Simulation summary

kesterite Cu2ZnGeTe4, [100] axis strained uniaxially by -2% by DFT (r2SCAN) -> strain energy 1.572 meV per atom, uniaxial stress (tension positive) -0.913 GPa
tetragonal vanadium diantimonide (space group #140), -3% biaxial strain parallel to (110), zero out-of-plane strain by PET-OMat-S (machine-learned potential) -> strain energy 27.08 meV per atom, average of the two in-plane principal stresses (tension taken as positive) -8.007 GPa